formula	symmetry	functional	remark	result
MoWAl10	P312	PET-OMat-S (machine-learned potential)	-	E_f -0.19 eV per atom
MoReIrGe	F-43m, No. 216	DFT (PBEsol)	without LO-TO splitting	ω_max(Γ) 213 cm^-1